Calculated properties

Task: estimate the transition-state theory on rev-vdW-DF2//r2SCAN+rVV10 (no better than guessing on published processes) result for the initial uptake of bis(ethylcyclopentadienyl)ruthenium after the inhibitor (dimethylamino)trimethylsilane (100 Pa; a layer with a one-molecule gap in each cell wherever it stays, which leaves SiOCH with none) on bare Co(0001) against SiOCH (modelled by methylated amorphous SiO2 with 2.8 Si-CH3 and 1.4 OH per nm²) (precursor at 10 Pa) (remark: this method missed its lab check on sticking probabilities; first steps on ideal surfaces, not a film's selectivity; one patch of a glass that a learned potential made; the limits are for a further step that takes 1 s or no time; the slab may have a lower form; this approach missed its lab check on selectivity; uptake on Co(0001) is rough; uptake on SiOCH may be too high).
Answer: lower limit of log10 of the uptake rate on Co(0001) over that on SiOCH (150 °C) 15.8 and upper limit of log10 of the uptake rate on Co(0001) over that on SiOCH (150 °C) 18.7

Task: estimate the r2SCAN+rVV10 result for aniline adsorbed on Cu2O(100) with 5.6 bridging OH per nm² (a model of copper's native oxide) (1.43 nm² cell).
Answer: change in the cell's dipole moment on adsorption (positive if its positive end points outward) 0.16 e Å, zero-point correction to the adsorption energy 0.05 eV and harmonic entropy of adsorption (250 °C, 1 bar) -177 J/(mol K)

Q: What does HSE06 ΔSCF on r2SCAN+rVV10 geometries give for a C atom (bonded to O and W; C-O 1.14 Å, C-W 2.10 Å; one of 2 alike) of intact adsorbed W(CO)6 on unpassivated silicon (100) in the p(2×2) tilted-dimer structure (coverage 0.85 per nm²) (remark: its lab check passed, but had no case like this; at best metastable, as a reacted form is lower; less sure, as electrons probably drifted into a level that the hole pulls down)?
A: The core-level C 1s binding energy (from the vacuum level of the adsorbate-free surface, calibrated to one measured line) is 292.81 eV.

Q: What does r2SCAN+rVV10//rev-vdW-DF2 give for β-ditantalum hydride (remark: not checked against measurements)?
A: The harmonic enthalpy of formation at 298 K (from solid Ta and H2 gas at 1 bar) is -0.178 eV/atom.

Task: estimate the optB88-vdW//rev-vdW-DF2 result for the elementary step cyclo[CH(SiI3)CHCHCHCH]* → cyclo[CH(SiI2)CHCHCHCH]* + I* on the Ni/Si-terminated NiSi(111) surface (remark: not checked against measurements).
Answer: reaction energy (each species adsorbed separately) -1.50 eV

Q: What does ωB97X-D3(BJ) give for gaseous Zr(NEt2) (name: (diethylamido)zirconium) (remark: a ground state's spin is unsure)?
A: The Hirshfeld charge on the Zr atom is 0.08 e, the Hirshfeld charge on the diethylamido ligand is -0.08 e, the Hirshfeld spin population on the Zr atom is 0.99 and the Hirshfeld spin population on the diethylamido ligand is 0.01.

Q: What does rev-vdW-DF2//r2SCAN+rVV10 give for bis(ethylcyclopentadienyl)ruthenium adsorbed on a full inhibitor layer of bis(dimethylamino)dimethylsilane (bound by SiMe2(NMe2)2 → SiC4H12N* + C2H6N*; 1.1 per nm²) on bare TiN(100) (1.78 nm² cell) (remark: not checked against measurements)?
A: The molecular adsorption energy (negative if bound) is -0.65 eV.

Q: What does RPBE//rev-vdW-DF2 give for the reaction cyclo[CH(SiCl)CHCHCHCH]* → cyclo[CH(Si)CHCHCHCH]* + Cl* on Si-terminated ZrSi2(021) (axes c < a < b) (remark: not checked against measurements)?
A: The reaction energy (each species adsorbed separately) is -0.96 eV.

Task: estimate the HSE06-D3(BJ)//r2SCAN+rVV10 with a ωB97M-V cluster correction result for the etch step (*O)TiF3 + HF(g) → *OH + TiF4(g) (HF breaking the last Ti-O back bond; once the site has reacted with 2 HF; Ti in place of the reacting Si atom; the site also has a dative bond to *OH) on (101)-oriented α-cristobalite SiO2 with 4.9 single surface silanol groups per square nanometer (1.63 nm² cell) (remark: not checked against measurements).
Answer: adsorption energy before reaction (negative if bound) -0.51 eV, reaction energy (from the separated reactants to the separated products) 0.53 eV and reaction energy (from the separated reactants to the adsorbed products, before desorption) -0.12 eV

Q: What does r2SCAN-D4//ωB97X-D3(BJ) give for the gas-phase dissociative electron attachment e⁻ + Al(NMe2)2 → Al(NMe2) + NMe2⁻ (remark: not checked against measurements)?
A: The thermochemical threshold energy at 0 K is 1.66 eV.

Q: What does RPBE give for cubic ruthenium monosilicide (Pm-3m) (in tension along [111], other stresses relaxed) (remark: past the first instability in r2SCAN)?
A: The true tensile stress (at 10% tensile strain) is 14.0 GPa, the true tensile stress (at 12.5% tensile strain) is 15.8 GPa, the true tensile stress (at 15% tensile strain) is 16.9 GPa, the true tensile stress (at 17.5% tensile strain) is 17.6 GPa, the true tensile stress (at 20% tensile strain) is 18.0 GPa and the true tensile stress (at 22.5% tensile strain) is 18.2 GPa.

Task: estimate the transition-state theory on optB88-vdW//r2SCAN+rVV10 result for the reaction Ru(tmm)(CO)3 → Ru(tmm)(CO)2* + CO (Ru(tmm)(CO)3 = tricarbonyl(trimethylenemethane)ruthenium) at a full inhibitor layer of acetylacetone (enol) (bound by Hacac + OH* → C5H7O2* + H2O; 3.0 per nm²) on hydroxylated m-ZrO2(-111) with 4.5 bridging OH/nm² (1.33 nm² cell, gas at 10 Pa) (remark: not checked against measurements; from a constrained structure, not a true saddle; the final products' energy is unknown; with estimated vibrations).
Answer: log10 of the net rate per site in s⁻¹, ignoring competing reactions (150 °C) -41.7, log10 of the net rate per site in s⁻¹, ignoring competing reactions (250 °C) -33.9 and log10 of the net rate per site in s⁻¹, ignoring competing reactions (350 °C) -28.5

Q: What does rev-vdW-DF2 on r2SCAN+rVV10 geometries give for one H2 molecule on a substrate-free single-layer h-BN nanosheet with a triangular N-centered tetravacancy lined by 6 O atoms in place of the original rim atoms (remark: r2SCAN+rVV10 missed its lab check on the few such cases measured)?
A: The adsorption energy (in its physisorption well, negative if bound) is -0.076 eV.

Task: estimate the r2SCAN + a wind-force scattering model result for the jump of one solute Co atom into a neighboring Ta vacancy in Ta (Im-3m) (2.86 Å jump with fractional vector 0.5, 0.5, 0.5) (remark: this method missed its lab check; rough, as its electronic state may switch along the path; its sign is often wrong in transition metals).
Answer: electron-wind coefficient K, the wind's effective charge times the resistivity (negative if pushed along the electron flow) (current along the jump) 72 μΩ cm

Task: estimate the HSE06 result for Nb on Ge's site in GeSi3 (P-4m2) (an ordered alloy) (remark: less sure for a partly filled d or f shell; this method missed its lab check).
Answer: transition level above valence band (+1/0) 0.26 eV, transition level below conduction band (+1/0) 0.66 eV, transition level above valence band (0/-1) 0.52 eV and transition level below conduction band (0/-1) 0.41 eV

Task: estimate the RPBE//rev-vdW-DF2 result for CH3CHCHC* → CH3CCHC* + H* on the Al-terminated θ-CuAl2(001) surface.
Answer: activation barrier from the adsorbed reactant 1.39 eV